Calculations on the band of the bend of OH bonded to Si (mixed with the Si-O stretch of OH bonded to Si; the 2nd highest in wavenumber of 3 such; one mode per cell) at the reacting site before the step Sn-O-H* + HfCl4 → Sn-O-HfCl3* + HCl (earlier: SnCl4 binds at O-H and loses Cl as HCl, then H2O replaces the grafted group's Cl with OH, releasing HCl (three times)) on α-cristobalite SiO2(101) with 4.9 single silanols per nm² (1.6 nm² cell) with rev-vdW-DF2 (remark: not checked against measurements) yield an infrared intensity per cell for polarization perpendicular to the surface of 6.1 km/mol.